{"compound": "Ta2Mo4CN5", "space_group": "P3m1", "system": "-1% biaxial strain in the (0001) plane", "method": "DFT (PBE)", "ε_zz (z normal to the (0001) plane) [%]": 0.530}
{"compound": "Sn3Ge2C", "space_group": "P3m1, trigonal", "system": "-1.2% biaxial strain in the (0001) plane", "method": "rev-vdW-DF2", "ε_zz (z normal to the (0001) plane) [%]": 0.293}
{"compound": "Ti6AlSiC4", "space_group": "P-6m2, hexagonal", "system": "+3% biaxial strain in the (0001) plane", "method": "DFT (r2SCAN)", "ε_zz (z normal to the (0001) plane) [%]": -1.473}
{"compound": "zirconium tungsten carbide Zr2W2C3", "space_group": "R3m, rhombohedral", "system": "-0.5% biaxial strain in the (0001) plane", "method": "DFT (r2SCAN)", "ε_zz (z normal to the (0001) plane) [%]": 0.369}